First-principles data

[r2SCAN+rVV10] tetragonal Li3BiTe [I4/mmm, #139]: density = 5.00 g/cm³, energy above competing phases = 71 meV/atom, cohesive energy = 2.79 eV/atom, states at Fermi level = 0.15 per eV per atom
[DFT (r2SCAN)] CuZn2AlSe4 [I-42m]: density = 5.04 g/cm³, energy above competing phases = -1 meV/atom, cohesive energy = 3.37 eV/atom
[r2SCAN+U] Ca4CrIrV2O12 [P-1]: density = 5.36 g/cm³, energy above competing phases = 60 meV/atom
[DFT (r2SCAN)] Li5Lu3HfPt12Be49Zn2 [Pmm2]: density = 8.28 g/cm³, energy above competing phases = 32 meV/atom, cohesive energy = 4.43 eV/atom
[DFT (r2SCAN)] tetragonal Ta2WRe [P4/nmm, #129]: density = 18.43 g/cm³, energy above competing phases = -5 meV/atom, cohesive energy = 8.13 eV/atom, states at Fermi level = 0.28 per eV per atom
[DFT (r2SCAN)] hexagonal Y2O2S (yttrium oxysulphide) [P6_3/mmc, #194]: density = 4.86 g/cm³, energy above competing phases = 12 meV/atom, cohesive energy = 6.88 eV/atom; vs measured: Y2O2S (trigonal, P-3m1): density = 4.86 g/cm³ (293 K)
[DFT (r2SCAN)] AlSb (aluminum antimonide): density = 4.19 g/cm³, energy above competing phases = -270 meV/atom, cohesive energy = 3.34 eV/atom; vs measured: density = 4.25 g/cm³ (zincblende), cohesive energy = 165 kcal/mol (zincblende)
[DFT (r2SCAN)] Ba4RuSi [P4/nmm]: density = 3.88 g/cm³, cohesive energy = 3.50 eV/atom, states at Fermi level = 0.36 per eV per atom